1. ordered In$_{0.375}$Ga$_{0.625}$P in Pmm2, neutral missing P atom (site 4 of 6), 32-atom supercell, referenced to the pure elements: MS-B86bl (remark: doubtful: it includes the strain energy of another functional's geometry) formation energy 3.16 eV
2. AsSeBr in P21/m: rVV10 atomic volume 27.3 Å³ per atom
3. CaAg2Zn9 in C2/m, neutral Zn vacancy (site 2 of 3), 36-atom cell: hybrid DFT (HSE06) density of states within about 0.4 eV of the Fermi energy 0.240 states/eV per atom
4. CaV$_2$O$_6$ (calcium metavanadate) in C2/c, (001) surface plane, 5.6 Å slab: hybrid DFT (HSE06) ionization potential (IP) 9.42 eV
5. Li$_3$AlGa$_2$O$_6$ in Cm, (010) surface plane, 9.2 Å slab: r2SCAN+D3(BJ) surface energy 1.10 J/m2
6. MgLaPd$_4$In$_2$ in R$\bar{3}$m, (11$\bar{2}$0) surface plane, 9.1 Å slab: hybrid DFT (HSE06) (remark: doubtful: it includes the strain energy of another functional's geometry) surface energy 1.06 J/m2
7. CoNiAs in F$\bar{4}$3m, (110) surface plane, 3.8 Å slab: hybrid DFT (HSE06) vacuum work function 4.56 eV
8. CsAlH$_2$ in Cmcm, (100) surface plane, 11.9 Å slab: vdW-DF3-opt2 (remark: doubtful: the gap is so narrow that the bands may be crossed or inverted) computed bandgap 0.03 eV
9. NbMoRuC in P$\bar{6}$m2: r2SCAN+D3(BJ)-ATM heat of formation -0.20 eV/atom
10. Cs$_2$Na$_3$LiAs$_2$ in Pm: DFT (r2SCAN) a 7.164 Å, unit cell dimension b 4.974 Å, unit-cell parameter c 7.250 Å
11. Ni4Cu3Al in Pmm2, neutral Cu vacancy (site 3 of 3), 32-atom cell: DFT-PBEsol density of states within about 0.4 eV of the Fermi energy 0.840 states/eV per atom
12. Mn2Fe3Co2 in C2/m: DFT (r2SCAN) density of states within about 0.2 eV of the Fermi energy 0.494 states/eV per atom, spin polarization near E$_F$ -42.10 %, maximum atom-resolved spin moment 3.517 Bohr magnetons
13. TaWMo$_2$C$_4$ in P3m1, substitutional N on the C site (next to 3 Ta and 3 W), 1-in-16 replacement: DFT-PBEsol substitution energy E$_{sub}$ -1.90 eV
14. Mo3Co3Al2 in R32, Pb substituting for Al, 1 in 8: hybrid DFT (HSE06) density of states within about 0.4 eV of the Fermi energy 0.629 states/eV per atom
15. Ti$_6$PtGe$_2$ in P$\bar{6}$2m: PET-OMat-S (machine-learned potential) elastic constant C$_{44}$ 70.97 GPa, Poisson's ratio (Voigt–Reuss–Hill average) 0.322, aggregate compressional wave velocity V$_P$ 5.473 km/s, v$_t$ (polycrystal) 2.803 km/s, elastic Debye temperature θ$_D$ 366.1 K
16. HfTaFe$_4$ in F$\bar{4}$3m: rSCAN density of states within about 0.4 eV of the Fermi energy 0.725 states/eV per atom, spin polarization near E$_F$ -0.92 %, maximum atom-resolved spin moment 2.306 Bohr magnetons
17. MnP-type vanadium(II) sulfide, (010) surface plane, 7.9 Å slab: DFT (r2SCAN) vacuum work function 4.30 eV
18. V$_6$Mo$_2$Mn in C2/m, (010) surface plane, 6.4 Å slab: DFT-PBEsol density of states within about 0.2 eV of the Fermi energy 1.240 states/eV per atom
19. Sc$_2$Cu$_4$Al$_5$Ga in Cmmm: r2SCAN+SOC atomic volume 15.5 Å³ per atom
20. CaP2O4H4 in C2/c, Cl substituting for O (2-fold site), 1 in 16: r2SCAN+D3(BJ) a 15.26 Å, unit cell dimension b 5.809 Å, unit-cell parameter c 6.594 Å, ⟨d$_{NN}$⟩ at the dopant site 2.479 Å, lattice volume change on a per-atom basis 5.594 %
21. LaY3Ni4O10 in Pm: DFT-PBEsol (remark: doubtful) reciprocal of the direction-averaged inverse hole effective mass 6.787 m_e
22. SrSe2 in C2/c, neutral Sr interstitial, 24-atom cell, Se-rich: DFT (r2SCAN) formation energy 3.54 eV
23. MoNi$_5$ in Cmmm, (100) surface plane, 7.1 Å slab: DFT-PBEsol density of states within about 0.2 eV of the Fermi energy 1.142 states/eV per atom
24. MnAl$_2$Ge, (001) film, around 8 Å in thickness, indices relative to the ordered structure's axes, outermost Al exchanged for Tl: MS1 vacuum work function 3.64 eV
25. MnAgAl$_2$ in P4/mmm, (110) surface plane, 5.9 Å slab: DFT (r2SCAN) mean NN distance 2.702 Å, film thickness measured between the outermost atomic centers 4.171 Å, separation of the closest pair of atoms 2.658 Å
26. AlPSSe$_3$ in P1, substitutional I on the S site, 1-in-8 replacement: DFT (r2SCAN) total magnetic moment per cell 1 Bohr magnetons, maximum atom-resolved spin moment 0.245 Bohr magnetons
27. ZnCrAlS4 in Imma, Pb substituting for Al, 1 in 4: r2SCAN+rVV10 (remark: doubtful: the moment doesn't fit the electron count, so bands are partly filled on this k-mesh) computed HOMO-LUMO gap 0.000 eV
28. tetragonal AGS, substitutional Cu on the Ga site, 1-in-8 replacement: PBEsol+DMFT maximum dynamically screened moment of a d shell in the paramagnetic state 0.009 Bohr magnetons, largest instantaneous d-electron local moment 0.232 Bohr magnetons
29. Cd4HgSTe4 in R3m: Stillinger-Weber (force field) atomic volume 31.9 Å³ per atom
30. Ag$_2$TeI$_6$ in P$\bar{3}$1m, sheet, 1 monolayer: rVV10 cleaving energy 0.29 J/m2
31. AgCdInSe$_3$ in Cm, (010) surface plane, 10.7 Å slab: vdW-DF3-opt2 ionization potential (IP) 5.67 eV
32. RuAl6 in Cmcm, Ge substituting for Ru, 1 in 4: HSE03+SOC density of states within about 0.4 eV of the Fermi energy 0.328 states/eV per atom